r2SCAN+rVV10 gives BaVP in P4/nmm, tetragonal a states at the Fermi level per eV per atom of its element (Ba 5d) of 0.19, a states at the Fermi level per eV per atom of its element (V 3d) of 0.21 and a states at the Fermi level per eV per atom of its element (P 3p) of 0.019.
r²SCAN gives Pd6Pt3Ga in P21/m a states at the Fermi level per eV per atom of its element (Pd 4d) of 0.94, a states at the Fermi level per eV per atom of its element (Pt 5d) of 1.52, a states at the Fermi level per eV per atom of its element (Ga 4s) of 0.062 and a states at the Fermi level per eV per atom of its element (Ga 4p) of 0.17.
r²SCAN predicts that SnNb3S6 in P6_3/mcm, hexagonal has a states at the Fermi level per eV per atom of its element (Sn 5s) of 0.017, a states at the Fermi level per eV per atom of its element (Sn 5p) of 0.083, a states at the Fermi level per eV per atom of its element (Nb 4d) of 0.74 and a states at the Fermi level per eV per atom of its element (S 3p) of 0.076.
r2SCAN+rVV10 gives Cs8At3Br4 in C2/m, monoclinic a states at the Fermi level per eV per atom of its element (At 6p) of 0.008 and a states at the Fermi level per eV per atom of its element (Br 4p) of 0.005.
r²SCAN gives Ca2IrZn in Amm2 a states at the Fermi level per eV per atom of its element (Ca 3d) of 0.24, a states at the Fermi level per eV per atom of its element (Ir 5d) of 0.39 and a states at the Fermi level per eV per atom of its element (Zn 3d) of 0.008.
r²SCAN predicts that SrMgIn2 in Cmcm has a states at the Fermi level per eV per atom of its element (Sr 4d) of 0.47, a states at the Fermi level per eV per atom of its element (In 5s) of 0.070 and a states at the Fermi level per eV per atom of its element (In 5p) of 0.42.
r²SCAN predicts that NiCo4S8 in F-43m, cubic has a states at the Fermi level per eV per atom of its element (Ni 3d) of 0.96, a states at the Fermi level per eV per atom of its element (Co 3d) of 0.43 and a states at the Fermi level per eV per atom of its element (S 3p) of 0.34.
r²SCAN gives YHgPb2 in P4/mmm, tetragonal a states at the Fermi level per eV per atom of its element (Y 4d) of 0.70, a states at the Fermi level per eV per atom of its element (Hg 5d) of 0.018, a states at the Fermi level per eV per atom of its element (Pb 6s) of 0.054 and a states at the Fermi level per eV per atom of its element (Pb 6p) of 0.42.
r2SCAN+rVV10 gives Ca2P in I4/mmm, tetragonal a states at the Fermi level per eV per atom of its element (Ca 3d) of 0.19 and a states at the Fermi level per eV per atom of its element (P 3p) of 0.038.
r²SCAN predicts that Pd5Ag5Au2 in C2/m has a states at the Fermi level per eV per atom of its element (Pd 4d) of 0.37, a states at the Fermi level per eV per atom of its element (Ag 4d) of 0.046 and a states at the Fermi level per eV per atom of its element (Au 5d) of 0.077.
r²SCAN predicts that CaY5Au6 in Cmmm has a states at the Fermi level per eV per atom of its element (Ca 3d) of 0.36, a states at the Fermi level per eV per atom of its element (Y 4d) of 0.69 and a states at the Fermi level per eV per atom of its element (Au 5d) of 0.078.
r²SCAN gives BaLa2FeN4 in Cmcm, orthorhombic a states at the Fermi level per eV per atom of its element (Ba 5d) of 0.035, a states at the Fermi level per eV per atom of its element (La 5d) of 0.023, a states at the Fermi level per eV per atom of its element (La 4f) of 0.014, a states at the Fermi level per eV per atom of its element (Fe 3d) of 0.22 and a states at the Fermi level per eV per atom of its element (N 2p) of 0.071.